formula  system  functional  remark  result
β-Si₃N₄(0001) with surface densities of 6.0 nm⁻² for NH₂ and 6.0 nm⁻² for NH  band of the Mo-C stretch of C bonded to Mo and O (the lower in wavenumber of 2 such; one mode per cell) at the reacting site after the step Mo(CO)6 → Mo(CO)5* + CO, 1.5 nm² surface cell  rev-vdW-DF2  not checked against measurements; the product may have lower forms  IR intensity per cell from the dynamic dipole normal to the surface 2.1 km/mol
AlMe2Cl adsorbed on TiN(111), with a full layer of O in the places of the next N  coverage 1.08 per nm², intact  r2SCAN+rVV10  not checked against measurements; partly dissociated, with a bond stretched by over 18%; an idealized termination; a bond of the surface opens  adsorption energy relative to half a free dimethylaluminum chloride molecule, [AlMe2Cl]2 -0.83 eV
the reactant complex of the gas-phase ligand exchange Ni(CH2CHCH2)Cp + AlCl3 → NiCpCl + Al(CH2CHCH2)Cl2  singlet  PW6B95-D3(BJ)//ωB97X-D3(BJ)  not checked against measurements; spin-contaminated  H − H(separated reactants) at 298 K -72.5 kJ/mol
the gas-phase dissociative ionization e⁻ + SiF3(OCH2CF3) → SiF2(OCH2CF3)⁺ (rearranged) + F + 2 e⁻  -  B2GP-PLYP-D3(BJ)//ωB97X-D3(BJ)  not checked against measurements  0 K thermochemical threshold energy 13.46 eV
anatase TiO2 with 1 La for Ti and 1 interstitial H in 8 formula units  lowest arrangement found, stress-free, space group P1, the ideal anatase cell's axes a ≤ b, single domain at 0 K and fixed strain  DFT-LDA  the same calculation in r2SCAN+rVV10 missed its lab check; the cell is polar, so this may be a frozen ferroelectric's response  lowest principal static dielectric constant 24.7; principal static dielectric constant ε2 (ε1 ≤ ε2 ≤ ε3) 31.7; largest principal zero-frequency dielectric constant 38.0
RuO₃(OH)₂²⁻ ion in water solution  trigonal bipyramidal, triplet  B3LYP-D4/C-PCM with no outer waters  -  harmonic wavenumber of the highest-frequency mode 3791 cm^-1
(0001) surface of GaN with three quarters of the topmost gallium atoms capped by OH and the remainder by H₂O  etch step *Ga + *OH + HCl(g) → *Ga-Cl + H2O(g) (HCl turning OH into H2O), 1.05 nm² supercell  r2SCAN+rVV10  not checked against measurements; a better way to the gas may need less; a higher saddle may lie on the way; other bonds change too; the polar slab has an unscreened field; the saddle covers only a later part of the step; the saddle may be that of another motion; the surface is metastable, as it has a lower form  highest overall barrier between any state and a later state, with the desorption step counted 0.52 eV
(110)-oriented silicon terminated with one hydrogen per topmost surface atom  reaction Si-H* + Si2H6 → Si-SiH3* + SiH4, surface cell area 1.25 nm²  ωB97M-V//r2SCAN+rVV10  not checked against measurements  energy of the adsorbed products relative to the separated reactants -0.44 eV; reaction energy from the separated reactants to the separated products -0.25 eV; energy cost of desorbing the volatile by-product 0.19 eV
a-InGaZnO₄ (cooling rate 270 K/ps)  O atom (bonded to 2 In, 1 Ga and 1 Zn at 1.94 to 2.19 Å), quenched structure 5, no defects  r2SCAN meta-GGA  such values missed their lab check; a learned potential made the glass  ¹⁷O quadrupolar coupling constant C_Q 0.87 MHz; EFG asymmetry parameter η 0.65
perovskite modification of LaYO₃  fully relaxed Pnma, axes apc ≤ bpc ≤ cpc, single-domain response at 0 K and constant strain  DFT (PBEsol)  not checked against measurements  relative permittivity εr in the c direction from the D–E chord between ±1 MV/cm 70.4; polarization change ΔP along c under an applied field of 1 MV/cm 6.14 μC cm⁻²; stored energy density U under an electric field of 1 MV/cm along c 3.22 J/cm³
Cu(100) + 15.8 O/nm² (adsorbed on the bare surface)  reaction O(g) → O(surface), 1.01 nm² supercell  RPBE//r2SCAN+rVV10  r2SCAN+rVV10 missed its lab check; a rebuilt layer, which a real surface needn't reach; r2SCAN+rVV10's magnetism here may be an artefact  integral reaction energy at this coverage, averaged from zero coverage -3.83 eV
elementary step CH₃CH₂OH* → CH₃CHOH* + H* on F-covered Mo(110) with 10.7 preadsorbed F atoms per nm²  supercell area of 1.12 nm²  r2SCAN+rVV10//rev-vdW-DF2  the same calculation in rev-vdW-DF2 missed its lab check on clean surfaces' barriers; the layer has a lower arrangement that the search missed; the barrier may be too high, as the path starts above the reactants' lowest state; the layer rearranges into a higher form than its reference, and a lower one may exist; any barrier to entering the layer is left out  TS energy vs. gas-phase reactant -0.15 eV